Within DFT-r2SCAN, an O atom (bonded to 1 Ga and 2 Zn; 3.34 Å from the defect) at an O vacancy holding one H (charge -1; as H on metal; the missing O was bonded to 3 Ga; nearest metals Ga at 1.7 Å, Ga at 1.8 Å, Ga at 2.2 Å, Zn at 2.9 Å and Ga at 3.1 Å) in a-Ga-Zn-O (cation ratio Ga:Zn = 2:1) (remark: such values missed their lab check; a learned potential made the glass; metals trap two of the electrons) is found to have a C_Q(¹⁷O) of 5.53 MHz and an EFG asymmetry parameter η of 0.56.
An O atom (bonded to 2 In and 1 Ga; 2.83 Å from the defect) at interstitial H (charge +1; as a hydroxyl; nearest metals In at 2.7 Å, In at 2.7 Å, In at 2.8 Å, Ga at 3.1 Å and In at 3.5 Å) in a-In-Ga-O (cation ratio In:Ga = 3:1) was studied in DFT-r2SCAN (remark: such values missed their lab check; a learned potential made the glass), where its C_Q(¹⁷O) equals 4.10 MHz and its EFG asymmetry parameter η equals 0.64.
An O atom (bonded to 4 In; 3.26 Å from the defect) at an O vacancy (charge 0; the missing O was bonded to 3 In; nearest metals In at 2.3 Å, In at 2.3 Å, In at 2.4 Å, In at 2.8 Å and In at 3.2 Å) in a-In-Zn-O (cation ratio In:Zn = 5:1) was studied in DFT-r2SCAN (remark: such values missed their lab check; a learned potential made the glass), where its C_Q(¹⁷O) equals 1.85 MHz and its EFG asymmetry parameter η equals 0.60.
An O atom (bonded to 3 In and 1 Zn; 3.95 Å from the defect) at interstitial H (charge +1; as a hydroxyl; nearest metals Zn at 2.3 Å, In at 2.6 Å, In at 2.7 Å, In at 2.7 Å and In at 2.8 Å) in a-In-Zn-O (cation ratio In:Zn = 2:1) was studied in HSE06 on r2SCAN geometries (remark: such values missed their lab check; a learned potential made the glass; the structure isn't a minimum in HSE06), where its C_Q(¹⁷O) equals 2.75 MHz.